Computed values

Task: estimate the GGA-PBEsol result for Zn2ZrTiO6 in R3.
Answer: calculated smallest direct gap 3.245 eV

Task: estimate the GGA-PBEsol result for CdTlAsSe in R3m.
Answer: VRH shear modulus G 17.32 GPa, Young's modulus (Voigt–Reuss–Hill average) 46.47 GPa, elastic stiffness constant C11 78.30 GPa, elastic stiffness constant C12 38.78 GPa, elastic stiffness constant C13 31.26 GPa and elastic stiffness constant C33 81.42 GPa

Q: What does r²SCAN give for Cd₂HgMgSSe₃ in Pm?
A: The density ρ is 5.440 g cm⁻³, the average nearest-neighbor distance is 2.573 Å, the length of lattice vector a is 6.960 Å, the lattice parameter b is 4.266 Å, the unit cell dimension c is 7.390 Å and the conventional-cell β is 90.22 deg.

Task: estimate the PBEsol+U result for strontium hexafluorotitanate in R-3m.
Answer: static relative permittivity 20.5

Task: estimate the HSE result for YNiAuZn in R3m (+2.25% biaxial strain in the (0001) plane).
Answer: calculated electronic band gap 0.00 eV

Q: What does r²SCAN+D3(BJ) give for AuAsSe₄ in P-1 (remark: doubtful)?
A: The directionally averaged hole effective mass (harmonic mean) is 0.942 m_0.

Task: estimate the r²SCAN result for In₂SnGeSe₄ in P2/m.
Answer: lowest zone-centre optic mode frequency (negative when imaginary) 14.69 cm⁻¹

Task: estimate the HSE result for MgNi in P4/mmm.
Answer: lowest zone-centre optic mode frequency (negative when imaginary) 270.1 cm⁻¹

Q: What does PBEsol+DMFT give for Rh3Sn in P63/mmc?
A: The max. long-lived d moment (PM state) is 0.081 Bohr magnetons, the largest instantaneous d-shell magnetic moment is 1.240 Bohr magnetons and the mass enhancement m*/m is 1.177.

Q: What does GGA-PBEsol give for PbSnSSe in R3m?
A: The V/N is 26.0 A^3/atom.

Task: estimate the r²SCAN+D4+SOC result for Ba₂Ca₂BiTe₂Br in I4/mmm.
Answer: calculated electronic band gap 0.42 eV

Q: What does M06-SX give for Se₂Br in C2/m (on the lattice of Se2Cl)?
A: The calculated smallest direct gap is 2.102 eV.

Q: What does r²SCAN give for magnesium boron nitride in P6₃/m (at 3 GPa)?
A: The dilatation ΔV/V is -1.977 %.

Q: What does LDA give for Li₂H₄O₂BrI in Pmm2 (remark: doubtful: it includes the strain energy of another functional's geometry)?
A: The formation energy is -1.45 eV per atom.

Task: estimate the GGA-PBEsol result for NiIn₄ in Pm-3m.
Answer: formation energy 0.00 eV per atom

Q: What does HSE give for TaNiP in P-6m2 (remark: doubtful: it includes the strain energy of another functional's geometry)?
A: The formation energy is -0.82 eV per atom.